Simulation summary

r2SCAN-D4/SMD//B3LYP-D4 predicts that Si–Si bond cleavage in the silicon cluster model SiH$_{2}$(OH)-SiH$_{3}$ by HF and H$_{3}$O⁺ in aqueous solution (3 further explicit waters, etchant at 1 mol/L, its parts already together, an alternative to the lowest path found, associative path) (remark: this method missed its lab check) has a free energy of activation ΔG$_{act}$ (25 °C, max. rise from reactants or any prior minimum) of 102.4 kJ mol⁻¹.
r2SCAN-D4/SMD//B3LYP-D4 gives acidic Si–Ge hydrolysis (cluster: SiH$_{3}$-GeH$_{3}$, model for: SiGe, etchant: aq. H$_{3}$O⁺) (3 further explicit waters, etchant at 1 mol/L, direct path with no adduct) (remark: this method missed its lab check; probably too high, as the hydronium must stay beside the bond; ωB97M-V's barriers for Ge and SiGe are far above those from measured etch rates) a free energy of activation ΔG$_{act}$ (25 °C, max. rise from reactants or any prior minimum) of 148.9 kJ mol⁻¹ and a log10(k$_{Eyring}$/s⁻¹) per bond at 25 °C with 1 mol/L etchant of -13.3.